First-principles data

CsCN5 [P2_1/c] by DFT-r2SCAN -> shear modulus 7.1 GPa, Young's modulus 19.1 GPa, Poisson ratio 0.34, density 3.11 g/cm³, hydrostatic bulk modulus 19.4 GPa, universal anisotropy index 1.1
Ca3Zn2In2 intermetallic [Cmmm] by DFT-r2SCAN -> shear modulus 23.1 GPa, Young's modulus 58.0 GPa, Poisson ratio 0.25, density 4.48 g/cm³, hydrostatic bulk modulus 38.6 GPa, universal anisotropy index 1.6
Rb3PO4 [Pnma] by DFT-r2SCAN -> shear modulus 17.5 GPa, Young's modulus 45.5 GPa, Poisson ratio 0.30, density 3.83 g/cm³, hydrostatic bulk modulus 37.8 GPa, universal anisotropy index 0.19
Ba2Pt3Zn6 [P-62m] by DFT-r2SCAN -> shear modulus 21.9 GPa, Young's modulus 58.6 GPa, Poisson ratio 0.34, density 9.01 g/cm³, hydrostatic bulk modulus 58.0 GPa, universal anisotropy index 0.26
Hf10Ga6C [P-31m] by DFT-r2SCAN -> shear modulus 83.1 GPa, Young's modulus 207 GPa, Poisson ratio 0.24, density 11.8 g/cm³, hydrostatic bulk modulus 133 GPa, universal anisotropy index 0.15
Ba3Al(BO3)3 [R-3] by DFT-r2SCAN -> shear modulus 49.7 GPa, Young's modulus 127 GPa, Poisson ratio 0.28, density 4.96 g/cm³, hydrostatic bulk modulus 95.7 GPa, universal anisotropy index 0.42
MgZrRuRh intermetallic [F-43m] by DFT-r2SCAN -> shear modulus 72.7 GPa, Young's modulus 190 GPa, Poisson ratio 0.31, density 8.26 g/cm³, hydrostatic bulk modulus 163 GPa, universal anisotropy index 0.03
Sr2RhIr2 intermetallic [Immm] by DFT-r2SCAN -> shear modulus 42.0 GPa, Young's modulus 110 GPa, Poisson ratio 0.32, density 9.72 g/cm³, hydrostatic bulk modulus 91.9 GPa, universal anisotropy index 1.4
chromium trioxide [P2_1/c] by r2SCAN+rVV10 -> shear modulus 7.0 GPa, Young's modulus 17.7 GPa, Poisson ratio 0.26, density 2.91 g/cm³, hydrostatic bulk modulus 11.6 GPa, universal anisotropy index 0.88; vs lab value: CrO3 (Ama2): density = 2.74 g/cm³
Ag7ZnF12 (silver zinc fluoride) [R-3] by DFT-r2SCAN -> shear modulus 7.5 GPa, Young's modulus 20.2 GPa, Poisson ratio 0.35, density 4.28 g/cm³, hydrostatic bulk modulus 22.1 GPa, universal anisotropy index 0.75
AgAl7 intermetallic [Fm-3m] by DFT-r2SCAN -> shear modulus 46.6 GPa, Young's modulus 120 GPa, Poisson ratio 0.29, density 3.82 g/cm³, hydrostatic bulk modulus 94.1 GPa, universal anisotropy index 0.19
ZrPd8 intermetallic [I4/mmm] by DFT-r2SCAN -> shear modulus 58.1 GPa, Young's modulus 158 GPa, Poisson ratio 0.36, density 11.3 g/cm³, hydrostatic bulk modulus 182 GPa, universal anisotropy index 1.5